formula & symmetry & method & result & expt. \\
\hline
ZnSiAs2 & R3m & r2SCAN & ΔE_f -0.17 eV per atom & ZnSiAs2 (I-42d): formation enthalpy -92.9 kJ/mol, or -0.241 eV/atom \\
CaGaBi2 & P4/nmm & r²SCAN+rVV10 & Ca 3d partial density of states at the Fermi level per eV per Ca atom 0.20; Ga 4s partial density of states at the Fermi level per eV per Ga atom 0.16; Ga 4p partial density of states at the Fermi level per eV per Ga atom 0.23; Bi 6s partial density of states at the Fermi level per eV per Bi atom 0.032; Bi 6p partial density of states at the Fermi level per eV per Bi atom 0.32 & - \\
FeK3O9Os2 & #164 & r²SCAN+U & largest magnetic moment from the spin density integrated over an atomic sphere 3.94 μB & - \\
B6Ta4Ti & #65 & r2SCAN & real relative permittivity (n² − k²) at 633 nm -0.88; imaginary permittivity ε″ at 633 nm 21 & - \\
I6KRb2V & #148 & r²SCAN+U+rVV10 & mean Bader effective charge Q_B of Rb 0.85 e; mean Bader effective charge Q_B of K 0.81 e; mean Bader effective charge Q_B of V 1.48 e; mean Bader effective charge Q_B of I -0.67 e & - \\
PdSnTe4 & #10 & HSE06 & calculated band gap 0.00 eV & - \\
CdCsPuTe3 & #63 & HSE06 & calculated smallest direct band-gap energy E_g,dir 2.08 eV & - \\
PtRh4Y5 & #123 & r2SCAN & cell volume per atom 20.2 Å3/atom & - \\
Ba3Ge16Ir4 & #139 & r2SCAN & Ba 5d partial density of states at the Fermi level per eV per Ba atom 0.31; Ir 5d partial density of states at the Fermi level per eV per Ir atom 0.42; Ge 4s partial density of states at the Fermi level per eV per Ge atom 0.059; Ge 4p partial density of states at the Fermi level per eV per Ge atom 0.43 & - \\
BiIO2Pb & #63 & r2SCAN & V_zz(O) -3.48 ×10²¹ V/m²; electric field gradient asymmetry η at the oxygen nucleus 0.77; modulus of the oxygen nuclear quadrupole coupling e²Qq/h 2.16 MHz; position of the highest-frequency peak in the oxygen NQR spectrum 0.592 MHz; V_zz(I) 9.21 ×10²¹ V/m²; electric field gradient asymmetry η at the iodine nucleus 0.04 & - \\
Ca6TiO8 & Fm-3m & HSE06 & calculated smallest direct band-gap energy E_g,dir 5.20 eV; calculated band gap with SOC 5.18 eV & - \\
BiCsLi6O6 & #166 & r²SCAN shifted to the HSE06 gap & refractive index at 589 nm (E ⊥ c) 1.98; real part of the refractive index for E ∥ c at 589 nm 1.90 & - \\